Computed values

crystal; symmetry; method; remark; result
Sr2CrPd3As4; P-4m2; r2SCAN; -; "stiffness coefficient c11 122 GPa; stiffness coefficient c12 56.1 GPa; stiffness coefficient c13 77.0 GPa; stiffness coefficient c33 126 GPa; stiffness coefficient c44 36.5 GPa; stiffness coefficient c66 20.0 GPa"
Ca2TiVO6; #14; r2SCAN+U; -; stiffness coefficient c46 -1.8 GPa
La6MgIn; #123; r2SCAN; elastically unstable; "stiffness coefficient c11 68.7 GPa; stiffness coefficient c12 6.5 GPa; stiffness coefficient c13 22.7 GPa; stiffness coefficient c33 37.6 GPa; stiffness coefficient c44 20.7 GPa; stiffness coefficient c66 -1.2 GPa"
AlTa6C3S6; #12; r2SCAN; -; "stiffness coefficient c44 65.6 GPa; stiffness coefficient c55 68.9 GPa; stiffness coefficient c66 106 GPa; stiffness coefficient c15 15.2 GPa; stiffness coefficient c25 -8.8 GPa; stiffness coefficient c35 0.9 GPa"
Sc3CoAl3Ge2; #189; r2SCAN; -; "stiffness coefficient c11 209 GPa; stiffness coefficient c12 51.5 GPa; stiffness coefficient c13 64.2 GPa; stiffness coefficient c33 211 GPa; stiffness coefficient c44 107 GPa"
Sr2Ni9Ga; Cmmm; r2SCAN; -; "stiffness coefficient c11 181 GPa; stiffness coefficient c12 79.3 GPa; stiffness coefficient c13 94.2 GPa; stiffness coefficient c22 182 GPa; stiffness coefficient c23 85.3 GPa; stiffness coefficient c33 243 GPa"
Sc6As3PS2; #12; r2SCAN; -; "stiffness coefficient c44 89.6 GPa; stiffness coefficient c55 60.0 GPa; stiffness coefficient c66 57.8 GPa; stiffness coefficient c15 14.5 GPa; stiffness coefficient c25 -8.2 GPa; stiffness coefficient c35 -6.6 GPa"
Mg2Ge2As3P; C2; r2SCAN; -; "stiffness coefficient c44 37.7 GPa; stiffness coefficient c55 26.1 GPa; stiffness coefficient c66 42.4 GPa; stiffness coefficient c15 -16.4 GPa; stiffness coefficient c25 2.6 GPa; stiffness coefficient c35 8.1 GPa"
Nb4GeC3; #194; r2SCAN; -; "stiffness coefficient c11 417 GPa; stiffness coefficient c12 156 GPa; stiffness coefficient c13 172 GPa; stiffness coefficient c33 321 GPa; stiffness coefficient c44 165 GPa"
Y2Co2Ag; #65; r2SCAN; -; "stiffness coefficient c44 18.0 GPa; stiffness coefficient c55 45.1 GPa; stiffness coefficient c66 18.1 GPa"
NaIn(IO3)4; P21/c; r2SCAN+rVV10; -; "stiffness coefficient c11 110 GPa; stiffness coefficient c12 19.7 GPa; stiffness coefficient c13 26.4 GPa; stiffness coefficient c22 52.8 GPa; stiffness coefficient c23 36.1 GPa; stiffness coefficient c33 56.0 GPa"
Y4PSe2S; #10; r2SCAN; -; "stiffness coefficient c44 70.8 GPa; stiffness coefficient c55 70.0 GPa; stiffness coefficient c66 54.9 GPa; stiffness coefficient c15 -25.0 GPa; stiffness coefficient c25 24.9 GPa; stiffness coefficient c35 0.1 GPa"
Zr3NbRh2; P4/mmm; r2SCAN; -; "stiffness coefficient c11 196 GPa; stiffness coefficient c12 182 GPa; stiffness coefficient c13 108 GPa; stiffness coefficient c33 221 GPa; stiffness coefficient c44 48.3 GPa; stiffness coefficient c66 53.3 GPa"
La2Pt2Au3; #12; r2SCAN; -; "stiffness coefficient c11 135 GPa; stiffness coefficient c12 87.2 GPa; stiffness coefficient c13 94.4 GPa; stiffness coefficient c22 134 GPa; stiffness coefficient c23 96.7 GPa; stiffness coefficient c33 133 GPa"
PdGaAl2; #11; r2SCAN; -; stiffness coefficient c46 -7.7 GPa
Ba2Ag(PO4)2; C2/m; r2SCAN; -; "stiffness coefficient c11 105 GPa; stiffness coefficient c12 49.0 GPa; stiffness coefficient c13 38.7 GPa; stiffness coefficient c22 127 GPa; stiffness coefficient c23 27.7 GPa; stiffness coefficient c33 102 GPa"
BiSn2Te4; #43; r2SCAN+rVV10; -; "stiffness coefficient c11 65.7 GPa; stiffness coefficient c12 31.5 GPa; stiffness coefficient c13 29.1 GPa; stiffness coefficient c22 55.7 GPa; stiffness coefficient c23 27.1 GPa; stiffness coefficient c33 48.2 GPa"
La3RhZn; #69; r2SCAN; -; "stiffness coefficient c44 20.0 GPa; stiffness coefficient c55 10.6 GPa; stiffness coefficient c66 2.3 GPa"
Ti2Rh9Cu; #123; r2SCAN; -; "stiffness coefficient c11 355 GPa; stiffness coefficient c12 196 GPa; stiffness coefficient c13 193 GPa; stiffness coefficient c33 362 GPa; stiffness coefficient c44 159 GPa; stiffness coefficient c66 170 GPa"
C9H9BrN2O4; P-1; r2SCAN+rVV10; -; "stiffness coefficient c45 -1.4 GPa; stiffness coefficient c46 0.3 GPa; stiffness coefficient c56 -1.7 GPa"
CuScSeS; C2/m; r2SCAN; -; "stiffness coefficient c44 32.6 GPa; stiffness coefficient c55 29.8 GPa; stiffness coefficient c66 37.1 GPa; stiffness coefficient c15 13.0 GPa; stiffness coefficient c25 -1.5 GPa; stiffness coefficient c35 -7.9 GPa"
Y2ZnCrO6; #2; r2SCAN+U; -; "stiffness coefficient c45 2.7 GPa; stiffness coefficient c46 0.7 GPa; stiffness coefficient c56 -6.6 GPa"
LiSmEu2O4; #62; r2SCAN; -; "stiffness coefficient c44 63.8 GPa; stiffness coefficient c55 51.7 GPa; stiffness coefficient c66 59.6 GPa"
Er4(Te4O10)(SO4)4; #2; r2SCAN; -; "stiffness coefficient c24 -1.8 GPa; stiffness coefficient c25 -3.9 GPa; stiffness coefficient c26 14.9 GPa; stiffness coefficient c34 -8.1 GPa; stiffness coefficient c35 -4.2 GPa; stiffness coefficient c36 9.2 GPa"